Calculated properties

Calculations on crystalline MoScN2 on amorphous HfO2 with r²SCAN (remark: a learned potential made the glass; this method failed its lab check) yield a gate electrode EWF of 3.649 eV.

Calculations on the a-ZrO2–crystalline Cu3Ni interface with r²SCAN (remark: a learned potential made the glass; this method failed its lab check) yield a gate electrode EWF of 4.480 eV.

Calculations on Ba3In on amorphous HfO2 with r²SCAN (remark: a learned potential made the glass; this method failed a lab check: effective work function on HfO₂) yield a gate electrode EWF of 3.155 eV.

With r²SCAN, we obtain for the a-HfO2–crystalline Al3W interface, with 4.5 O/nm² at the interface (remark: a learned potential made the glass; this method failed its lab check) a gate electrode EWF of 3.599 eV.

Calculations on crystalline Mo3ScN4 on amorphous Al2O3 with 7 O/nm² between them with r²SCAN (remark: a learned potential made the glass; this method failed its lab check) yield a gate electrode EWF of 5.786 eV.

Calculations on AlRh on amorphous HfO2 with r²SCAN (remark: a learned potential made the glass; this method failed a lab check: effective work function on HfO₂) yield a gate electrode EWF of 3.992 eV.

With r²SCAN, we obtain for the a-Al2O3–Bi3Ir interface (remark: a learned potential made the glass; this method failed a lab check: effective work function on HfO₂) a gate electrode EWF of 4.205 eV.

Calculations on the a-ZrO2–Pt3Ir interface with r²SCAN (remark: a learned potential made the glass; this method failed a lab check: effective work function on HfO₂) yield a gate electrode EWF of 5.047 eV.

With r²SCAN, we obtain for the a-ZrO2–largely disordered TlV interface, with 7 O/nm² at the interface (remark: a learned potential made the glass; this method failed its lab check) a gate electrode EWF of 4.318 eV.

With r²SCAN, we obtain for the a-HfO2–crystalline PtRu interface, with 4.5 O/nm² at the interface (remark: a learned potential made the glass; this method failed its lab check) a gate electrode EWF of 5.558 eV.

With r²SCAN, we obtain for the a-HfO2–largely disordered MoTl interface, with 4.5 O/nm² at the interface (remark: a learned potential made the glass; this method failed its lab check) a gate electrode EWF of 4.541 eV.

Calculations on crystalline Nb3WC4 on amorphous Al2O3 with 7 O/nm² between them with r²SCAN (remark: a learned potential made the glass; this method failed its lab check) yield a gate electrode EWF of 4.792 eV.